First-principles data

compound	space group	case	theory	remark	result
Ta	Im-3m, cubic	bound vacancy–hydrogen pair	r2SCAN+rVV10 on rescaled r2SCAN geometries	not checked against measurements	log10 of the vacancy-to-host-atom ratio at which half of the hydrogen is trapped at 100 °C -5.4; log10 of the vacancy-to-host-atom ratio at which half of the hydrogen is trapped at 400 °C -3.2; log10 of the vacancy-to-host-atom ratio at which half of the hydrogen is trapped at 800 °C -2.3
clean Cu(111) surface	-	reaction OctSH → C8H17S* + H* (by S-H scission; OctSH = 1-octanethiol), 1.48 nm² cell	RPBE//r2SCAN+rVV10	r2SCAN+rVV10 missed its lab check on barriers	activation energy from the adsorbed state 0.66 eV; apparent activation energy relative to the separated reactants 1.19 eV
gas-phase negative ion formation via e⁻ + CF₃CHO → CF₃CO + H⁻	-	parent molecule: trifluoroacetaldehyde	r2SCAN-D4//ωB97X-D3(BJ)	not checked against measurements	thermochemical onset at 0 K 3.06 eV
amorphous In-Ga-Zn oxide (In:Ga:Zn = 1:3:6)	-	O vacancy holding one H (charge 0; as H on metal; the missing O was bonded to 1 Ga and 3 Zn; nearest metals Ga at 1.8 Å, Zn at 1.9 Å, Zn at 2.2 Å, Zn at 2.7 Å and Zn at 3.3 Å)	HSE06 on r2SCAN geometries	not checked against measurements; a learned potential made the glass; this form is never the stable one in HSE06	standard deviation of the full EPR spectrum due to In, Ga and H hyperfine splittings 102.2 mT; second-moment width √M_2 of the full In, Ga and H ESR hyperfine envelope omitting the nucleus with the largest share of M_2 4.7 mT; spin participation number divided by the number of atoms in the cell (N ≈ 150) 0.032
reaction MoO2I2(g) + 3/8 (CH3)2NNH2(g) → Mo(s) + 3/4 CO2(g) + 3/8 N2(g) + 1/2 H2O(g) + 2 HI(g)	-	-	ωB97M-V with measured sublimation enthalpies	this method missed its lab check	change in enthalpy on reaction, ΔH, at 298 K -0.72 eV
W at an Ta site in a-TaN	-	mean over sites	DFT (r2SCAN)	a learned potential made the glass	Q_B(W) 1.36 e; volume of the Bader basin of W 13.5 Å³; W magnetic moment 0.0 Bohr magnetons; distance from W to its nearest neighbor 2.04 Å
Pca2_1 HfO₂ (001) slab in vacuum (6 cation layers)	-	polar axis c, 1×2 cell, with 2 × (OH⁻ added on the positive face and H⁺ added on the negative face), doped with 2 Lu for Hf and 1 O vacancy per 52 Å² cell, dopants in the outermost cation layer at the polarization's negative face	r2SCAN on r2SCAN+rVV10 geometries	not checked against measurements	solution energy (taking up bixbyite Lu2O3 and giving off monoclinic HfO2) -0.220 eV per Lu
OH-terminated amorphous SiO₂ (4.1 OH nm⁻²)	-	Hf(NO3)4 adsorbed, 1.45 nm² cell	transition-state theory on optB88-vdW//r2SCAN+rVV10	not checked against measurements; one patch of a glass that a learned potential made; the slab has a lower form	activation energy for molecular desorption from the Arrhenius equation at 250 °C 1.60 eV; log10 of the rate coefficient for molecular desorption in s⁻¹ at 150 °C 1.6; log10 of the rate coefficient for molecular desorption in s⁻¹ at 250 °C 5.3; log10 of the rate coefficient for molecular desorption in s⁻¹ at 350 °C 7.7; log10 of the rate coefficient for molecular desorption in s⁻¹ at 450 °C 9.5